First-principles data

[HSEsol] Sn2 Ti5 [No. 12], neutral missing Sn atom, 28 atoms per supercell: density of electronic states g(E) within roughly 0.4 eV on either side of the Fermi level = 0.701 states/eV per atom
[r2SCAN+D3(BJ)] Ti3Sn6S6P2Se10 [P1], close pair: density of electronic states g(E) within roughly 0.4 eV on either side of the Fermi level = 0.437 states/eV per atom
[r2SCAN+SOC] Ga1 Ir7 [No. 225]: density of electronic states g(E) within roughly 0.4 eV on either side of the Fermi level = 0.815 states/eV per atom
[optB88-vdW] Ga1 Ge1 La1 Pd2 [No. 129]: density of electronic states g(E) within roughly 0.4 eV on either side of the Fermi level = 0.663 states/eV per atom
[r2SCAN+SOC] Mg2 Pd8 Pt3 [No. 2]: density of electronic states g(E) within roughly 0.4 eV on either side of the Fermi level = 0.999 states/eV per atom
[PBEsol] Mo1 Zn4 Zr1 [No. 216], Mn at the Mo position, 1 of 4 replaced: density of electronic states g(E) within roughly 0.4 eV on either side of the Fermi level = 0.584 states/eV per atom, spin polarization near the Fermi level = -13.83 %, max. atomic spin moment m_s = 3.107 Bohr magnetons
[r2SCAN+D3(BJ)] Ag1 Br1 Cl3 Cu1 [No. 1] (remark: doubtful: a missing or small moment may come from starting with too little spin, or none): density of electronic states g(E) within roughly 0.4 eV on either side of the Fermi level = 0.625 states/eV per atom
[OFR2] C1 Ti2 V1 [No. 194] (remark: doubtful: the cell's symmetry or starting geometry may have kept it from a lower structure): density of electronic states g(E) within roughly 0.4 eV on either side of the Fermi level = 1.002 states/eV per atom
[HSE06+D3(BJ)] Hf2ZrNbS8 [P3m1], Cl substituting for S (site 1 of 8), 1 in 32: density of electronic states g(E) within roughly 0.4 eV on either side of the Fermi level = 0.254 states/eV per atom
[HISS] GeSi11C2 [Cm], neutral C vacancy (site 1 of 2), 28-atom cell (remark: doubtful: a label or description may not fit the structure that was computed): density of electronic states g(E) within roughly 0.4 eV on either side of the Fermi level = 0.094 states/eV per atom
[r2SCAN+SOC] Y5Ir3 [Cc], neutral Ir vacancy (10-fold site), 32-atom cell: density of electronic states g(E) within roughly 0.4 eV on either side of the Fermi level = 0.703 states/eV per atom
[HSEsol] face-centered cubic Rh, Si substitutional, 1 of 27 replaced: density of electronic states g(E) within roughly 0.4 eV on either side of the Fermi level = 0.845 states/eV per atom